Simulation summary

cubic LiZn(111) on bcc Cr(111) / r2SCAN+rVV10 / ideal work of separation (W_sep) 3.23 J/m^2 / shortest interatomic distance across the interface 2.59 Å / work function difference (LiZn minus Cr) -0.84 eV
P-62m Yb3Si5(10-10) on P63mc CdBr2(0001) [4H polytype] / r2SCAN+rVV10 (remark: this method failed a lab check: work of separation) / ideal work of separation (W_sep) 0.36 J/m^2
hexagonal SrAs(10-10) on cubic Dy2O3(110) / r2SCAN+rVV10 / ideal work of separation (W_sep) 1.28 J/m^2 / shortest interatomic distance across the interface 2.33 Å / interface dipole 0.55 eV
cubic CdS(110)/tetragonal AgInSe2(110) interface / HSE06 (remark: not checked against measurements) / valence-band edge of CdS above that of AgInSe2 -0.97 eV / conduction-band edge of CdS above that of AgInSe2 0.24 eV
tetragonal FePt(001)/tetragonal MnF2(100) interface / r2SCAN+rVV10 with HSE06 band edges (remark: this method failed a lab check: a barrier's change between two metals on one substrate) / Φ_Bn 2.08 eV / Φ_Bp 2.74 eV
Mg2Sc2O5 in contact with single-layer WS2 / r2SCAN with hybrid band edges (remark: a learned potential made the glass; this method failed its lab check) / conduction-band edge of Mg2Sc2O5 above that of WS2 2.546 eV / valence-band edge of WS2 above that of Mg2Sc2O5 1.136 eV
In substituting for Ge or Si at the Si/Si0.75Ge0.25(001) interface, 1.66×10¹⁴ per cm² / HSE06 (remark: the alloy is an ordered stand-in) / dopant energy at the interface relative to that in bulk Si0.75Ge0.25 -0.03 eV / segregation energy from bulk Si -0.19 eV / partitioning energy (bulk Si minus bulk Si0.75Ge0.25) 0.16 eV
hexagonal AlB2(0001) on cubic InSb(110) / r2SCAN+rVV10 / shortest interatomic distance across the interface 2.31 Å / interface dipole 1.81 eV
tetragonal Cu2ZnGeS4(001) on 4H SiC(11-20) / r2SCAN+rVV10 / ideal work of separation (W_sep) 1.34 J/m^2 / shortest interatomic distance across the interface 1.98 Å / interface dipole -1.03 eV
tetragonal CuInS2(103)/monoclinic Y2MoO6(110) interface / r2SCAN+rVV10 with HSE06 band edges / valence-band edge of CuInS2 above that of Y2MoO6 2.09 eV / conduction-band edge of CuInS2 above that of Y2MoO6 -0.05 eV
3C-SiC(001) contacted by Zr3Si2 / r2SCAN with HSE06 band edges (remark: this method failed its lab check) / Φ_Bn 0.74 eV / Φ_Bp 1.48 eV
ferroelectric orthorhombic ZrO2(100) on pyrochlore Gd2Ti2O7(100) / r2SCAN+rVV10 / ideal work of separation (W_sep) 1.95 J/m^2 / shortest interatomic distance across the interface 1.98 Å
P4/mbm Ta3B2(100) on R-3m BaNiF6(11-20) / r2SCAN+rVV10 (remark: this method failed a lab check: work of separation) / ideal work of separation (W_sep) 4.42 J/m^2
TaTe2 on InGaP2(001) / r²SCAN / interfacial energy 0.59 J/m^2
α-Ga2O3(11-20) contacted by Mo2B / r²SCAN / interfacial energy 1.75 J/m^2
cubic CoSi(110)/cubic Ag3PO4(110) interface / r2SCAN+rVV10 with HSE06 band edges (remark: this method failed a lab check: a barrier's change between two metals on one substrate) / Φ_Bn 0.09 eV / Φ_Bp 1.68 eV